1. tantalum tungsten nitride Ta2WN3 (P-6m2, no. 187): HSE06 hybrid DFT electronic density of states near the Fermi level (within about 0.4 eV) 0.286 states/eV per atom
2. Ga2S3, sheet: r2SCAN meta-GGA calculated widest DOS gap near the Fermi level EF 2.328 eV, calculated energy separation between the highest filled and lowest empty states 2.328 eV
3. intermetallic Mg3Ir2RhIn3 (P-62m, no. 189): DFT (PBEsol) lowest zone-center optical phonon frequency (negative if imaginary) 61.89 1/cm
4. C40 tantalum disilicide (P6422, no. 181), (11-20) facet, d_slab = 10.3 Å: PET-MAD-S 1.6 (machine-learned potential) γ_surf 2.31 J/m2
5. ZrFe6P4 (P-6m2), neutral Fe vacancy (12-fold site), 33-atom cell: r2SCAN meta-GGA average outward displacement of the defect's nearest neighbors -0.022 angstrom, largest atomic shift in the host crystal 0.064 angstrom
6. magnesium zinc tungsten nitride MgZnW2N4 (Imm2, no. 44): PET-OMAD-S (machine-learned potential) ΔHf -0.77 eV/atom
7. strontium yttrium fluoride SrY2F8 (P4/mmm, no. 123), point defect Cl(F), 1 out of 24: v2-sregTM calculated widest DOS gap near the Fermi level EF 5.797 eV, calculated energy separation between the highest filled and lowest empty states 5.797 eV
8. Pd2PtTe3Se3, point defect Pd(Te)⁰ in a sheet, supercell size: 36 atoms, reference: pure elements: DFT (PBEsol) defect formation energy 1.52 eV